Compound & Space group & Functional & Result \\
\hline
Ba3 Pb16 Sr5 & Pm, monoclinic & r²SCAN & average DOS within approximately ±0.4 eV of the Fermi level 0.408 states/eV per atom \\
MoAs2 (molybdenum diarsenide) & Pa-3, cubic & HSE06 & average DOS within approximately ±0.4 eV of the Fermi level 0.520 states/eV per atom; spin polarisation near the Fermi level 36.49 %; highest spin moment of any atom 2.341 μ_B \\